GaAlNP in Cm, neutral vacancy on the P sublattice (site 3 of 3), 36-atom cell by r2SCAN+rVV10 → calculated widest gap near the Fermi level 0.215 eV, calculated gap between filled and empty levels 0.000 eV
Ti6Ir7Al16 in Fm-3m, vanadium-on-Ti substitution, 1 in 6 by r2SCAN → density of states within about 0.4 eV of the Fermi level 0.413 states/eV per atom
SrGe2 in Pnma by HSE06 (remark: doubtful: it includes the strain energy of another functional's geometry) → formation energy -0.49 eV/atom
ordered In0.25Ga0.75P0.875As0.125 in R3m, Hg-on-Ga substitution (site 6 of 6), 1 in 18 by PBEsol → substitution energy 1.62 eV
YCuP in P-6m2, (11-20) surface plane, 5.8 Å film by HISS (remark: doubtful: it includes the strain energy of another functional's geometry) → surface energy 1.52 J/m2
Hf2CrN3 in I4/mmm, (001) surface, 6.6 Å film by MS-B86bl → net magnetic moment 0.46 μB/atom
HfPd2Si2 in I4/mmm, neutral vacancy on the Hf sublattice, 25-atom cell, from the pure elements by MS1 (remark: doubtful: it includes the strain energy of another functional's geometry) → formation energy 2.82 eV
rhombohedral BiFeO3 in R3c, Cu substituting for Fe, 1 in 8 by HSEsol → calculated widest gap near the Fermi level 2.077 eV, calculated gap between filled and empty levels 2.077 eV, net spin moment of the cell 3 μB, largest spin moment on one atom 4.036 μB
HfAgZn, (10-10)-oriented film, about 13 Å thick (on the ordered crystal's own axes), with Cu for the outermost Ag by PBEsol → work function 4.26 eV
Hf2Zr2S7Se in Cm, sheet, 2 layers by HSE12 (remark: doubtful: the k-mesh, or the interpolation on it, may be too coarse) → electron affinity 4.95 eV
Ag4GaSn in C2/m, neutral Ga vacancy, 24-atom cell, from the pure elements by HSE06 (remark: doubtful: it includes the strain energy of another functional's geometry) → formation energy 0.84 eV
Ba4Sr8MgIn3 in I4mm by PBEsol → density of states within about 0.4 eV of the Fermi level 1.073 states/eV per atom, shear modulus (Hill average) 9.76 GPa, Young's modulus (Hill average) 24.33 GPa, highest zone-centre vibration of the computed cell 158.9 cm⁻¹, energy of mixing from BaSr2Mg and BaSr2In in the P4mm structure -3.935 meV/atom, Poisson's ratio (Hill average) 0.246